Computed values

| crystal | theory | remark | shortest Nb–C bond length, charge state 0 [angstrom] | Bader partial charge on the Nb atom, cell charge 0 [e] | shortest C–W bond length, charge state 0 [angstrom] | Bader partial charge on the C atom, cell charge 0 [e] | total spin moment, charge state -1 [μ_B] | shortest Nb–C bond length, charge state -1 [angstrom] |
|---|---|---|---|---|---|---|---|---|
| Nb on W's site beside C on S's site in free-standing monolayer 2H-WS2 | HSE06 | such sites, shapes and spins missed their lab check | 2.13 | 1.74 | 1.98 | -1.03 | 0.0 | 2.05 |